We ran r2SCAN on a (001) film of C1 Sb2 Ti4 (film thickness ~14 Å, plane indexed on the ordered lattice, Hf replacing the outermost Ti atoms) and found that its mean density of states in a window of roughly ±0.2 eV centred on EF is 0.628 states/eV per atom.
When the Al1 La1 Zn1(110) surface (space group C2/m) (thickness t = 15.8 Å) is calculated with r2SCAN+SOC, the mean density of states in a window of roughly ±0.2 eV centred on EF is 0.532 states/eV per atom.
When Cu3 Pt1 (space group I4/mmm) is calculated with GAM, the mean density of states in a window of roughly ±0.2 eV centred on EF is 0.275 states/eV per atom.
We ran PBEsol on Co3Pt2NiSi3 (space group P3m1) and found that its mean density of states in a window of roughly ±0.2 eV centred on EF is 0.635 states/eV per atom, its G_VRH is 75.48 GPa, its Young's modulus E in the Hill approximation is 202.5 GPa, its elastic stiffness constant C11 is 308.4 GPa, its elastic stiffness constant C12 is 156.3 GPa and its elastic stiffness constant C13 is 173.9 GPa.
When the Nb1 Sb1 Si1(100) surface (space group P4/nmm) (thickness t = 3.6 Å) is calculated with r2SCAN, the mean density of states in a window of roughly ±0.2 eV centred on EF is 1.107 states/eV per atom.
When the Ag5 Ga6 Mg1(010) surface (space group C2/m) (thickness t = 4.4 Å) is calculated with r2SCAN+D3(BJ)-ATM (remark: doubtful), the mean density of states in a window of roughly ±0.2 eV centred on EF is 0.487 states/eV per atom.
When the Ge1 Rh2 Zn1(110) surface (space group Fm-3m) (thickness t = 6.3 Å) is calculated with r2SCAN, the mean density of states in a window of roughly ±0.2 eV centred on EF is 0.521 states/eV per atom.
When the Ge1 Pt8(100) surface (space group I4/mmm) (thickness t = 12.4 Å) is calculated with SCAN+rVV10, the mean density of states in a window of roughly ±0.2 eV centred on EF is 0.916 states/eV per atom.
When the Nb1 Ta8(110) surface (space group I4/mmm) (thickness t = 13.9 Å) is calculated with HSE06, the mean density of states in a window of roughly ±0.2 eV centred on EF is 1.037 states/eV per atom.
When the Cu1 Hf4 Zn3(110) surface (space group P4/mmm) (thickness t = 6.8 Å) is calculated with HSE06 (remark: doubtful), the mean density of states in a window of roughly ±0.2 eV centred on EF is 0.669 states/eV per atom.
When a sheet of Cl1 Zr1 (space group P-3m1) (number of layers: 3) is calculated with HSE06+D3(BJ), the mean density of states in a window of roughly ±0.2 eV centred on EF is 0.486 states/eV per atom.
We ran HSE06 on the MAX-phase Mo2GaC(10-10) surface (thickness t = 7.9 Å) and found that its mean density of states in a window of roughly ±0.2 eV centred on EF is 0.547 states/eV per atom.
When the Al2 Mo1 Ti3(10-10) surface (space group P-3m1) (thickness t = 15.4 Å) is calculated with LDA, the mean density of states in a window of roughly ±0.2 eV centred on EF is 0.712 states/eV per atom.
We ran OFR2 on the (110) surface of MgIr4 (space group I4/m) (17.2 Å film) and found that its mean density of states in a window of roughly ±0.2 eV centred on EF is 0.793 states/eV per atom.
When the Pt4 Sc5 Sn1(101) surface (space group P4/mmm) (thickness t = 12.8 Å) is calculated with MGGAC (remark: doubtful), the mean density of states in a window of roughly ±0.2 eV centred on EF is 0.596 states/eV per atom.
We ran HSE06 on Au1 Nb2 Ta3 (space group P4/mmm) and found that its mean density of states in a window of roughly ±0.2 eV centred on EF is 0.752 states/eV per atom.
When a sheet of As3Se4 (space group R-3m) (2 layers) is calculated with r2SCAN+D3(BJ) (remark: doubtful), the mean density of states in a window of roughly ±0.2 eV centred on EF is 0.379 states/eV per atom.
When the (010) surface of Sr2HfBiO6 (space group P21/c) (8.9 Å film) is calculated with PBEsol (remark: doubtful: a missing or small moment may come from starting with too little spin, or none), the mean density of states in a window of roughly ±0.2 eV centred on EF is 0.220 states/eV per atom.
When the (101) surface of Hf4AlP (space group P4/mcc) (6.1 Å film) is calculated with MVS, the mean density of states in a window of roughly ±0.2 eV centred on EF is 0.731 states/eV per atom.
When the Bi1 Ni1 Te1(11-20) surface (space group P3m1) (thickness t = 12.0 Å) is calculated with r2SCAN+rVV10, the mean density of states in a window of roughly ±0.2 eV centred on EF is 0.382 states/eV per atom.
When HfTa4Ir5 (space group P4/mmm) is calculated with HSEsol, the mean density of states in a window of roughly ±0.2 eV centred on EF is 0.601 states/eV per atom.
We ran PBEsol on the (10-10) surface of ScV2B6 (space group P6/mmm) (13.6 Å film) and found that its mean density of states in a window of roughly ±0.2 eV centred on EF is 0.294 states/eV per atom.
When the Bi1 Ga1 Sr4(010) surface (space group C2/c) (thickness t = 14.7 Å) is calculated with PBEsol, the mean density of states in a window of roughly ±0.2 eV centred on EF is 0.666 states/eV per atom.
When the As1 Au1 Te1(100) surface (space group C2/m) (thickness t = 11.5 Å) is calculated with SCAN+rVV10, the mean density of states in a window of roughly ±0.2 eV centred on EF is 0.138 states/eV per atom.
We ran mBEEF on Cu4 Ni2 Y1 (space group I4/mmm) and found that its mean density of states in a window of roughly ±0.2 eV centred on EF is 0.464 states/eV per atom.
We ran PBEsol+SOC on the (110) surface of Zr (space group Fm-3m) (4.7 Å film) and found that its mean density of states in a window of roughly ±0.2 eV centred on EF is 1.567 states/eV per atom.
We ran SOGGA on a (110) film of RhNiAl2 (about 12 Å thick) and found that its mean density of states in a window of roughly ±0.2 eV centred on EF is 0.517 states/eV per atom.
When the Au2 Pd6 Pt1(100) surface (space group C2/m) (thickness t = 8.3 Å) is calculated with PBEsol, the mean density of states in a window of roughly ±0.2 eV centred on EF is 1.706 states/eV per atom.
When the (10-11) surface of AlB2-type MgB2 (space group P6/mmm) (8.5 Å film) is calculated with r2SCAN, the mean density of states in a window of roughly ±0.2 eV centred on EF is 0.234 states/eV per atom.
When the Cl4 Cr1 Rb2(100) surface (space group I4/mmm) (thickness t = 12.4 Å) is calculated with r2SCAN+rVV10, the mean density of states in a window of roughly ±0.2 eV centred on EF is 0.102 states/eV per atom, the spin polarization P close to the Fermi level is 100 % and the maximum atom-resolved spin moment is 3.669 μ_B.
We ran HSE06 on Ni1 Pt1 Ti1 Zn1 (space group I-4m2) (remark: doubtful: the average over energy may be far from the value at the Fermi level itself, and can even change the other way) and found that its mean density of states in a window of roughly ±0.2 eV centred on EF is 0.100 states/eV per atom.
We ran PBEsol on Cd4HgO5 (space group I4/m) and found that its mean density of states in a window of roughly ±0.2 eV centred on EF is 0.172 states/eV per atom.